Simulation summary

Within r2SCAN, Y7HfPd8Bi8 [F-43m, #216] is found to have a mass per unit volume of 9.33 g/cc, a formation energy with respect to competing phases of 26 meV per atom, an energy of cohesion of 4.56 eV atom⁻¹ and a DOS at EF of 0.25 per eV per atom. Fe2Co2Al [R-3m, #166] was studied in r2SCAN, where its magnetic moment per atom equals 1.70 μB/atom. The (010) facet of Cs2Ag2ZrTe4 [C222, #21] was studied in the study of adsorption in HSE06+D4 (starting from r²SCAN's structures), where its HSE06-D4 adsorption energy of CO equals -0.35 eV. As measured, K2Pb2O3 (I213) has a density of 5.98 g/cm³ (cubic). K2Pb2O3 [I213] was studied in r²SCAN+rVV10, where its mass per unit volume equals 6.17 g/cc, its formation energy with respect to competing phases equals -56 meV per atom and its energy of cohesion equals 3.82 eV atom⁻¹. The (010) facet of BaO3 [Aea2, #41] was studied in r2SCAN, where its specific surface energy equals 0.41 J/m2. Within r²SCAN, averaged at 300 K, over all directions, MgIn2GeN4 [I-42m, #121] is found to have an average hole effective mass of 1.20 mₑ. ScTi4N6 [C2/m] was studied in r2SCAN, where its mass per unit volume equals 4.63 g/cc, its formation energy with respect to competing phases equals 64 meV per atom, its energy of cohesion equals 6.46 eV atom⁻¹ and its DOS at EF equals 0.21 per eV per atom. Hf3Zr2Si4 [P21/c] was studied in r2SCAN, where its rigidity modulus equals 97 GPa and its E-modulus equals 239 GPa. BaZnB2O5 [C2, #5] was studied in HSE06, where its calculated energy gap equals 5.39 eV. Within r2SCAN, the (01-11) facet of Cu2Au [P-3m1, #164] (slab: large) is found to have a r²SCAN ΔE_ads(F) of -0.298 eV. SbPO4 [P2_1/m, #11] was studied in r²SCAN+rVV10, where its volume per atom equals 13.4 Å³ per atom. Within r²SCAN+rVV10, averaged at 300 K, BeP2 [C2/c, #15] is found to have an average hole effective mass of 0.38 mₑ.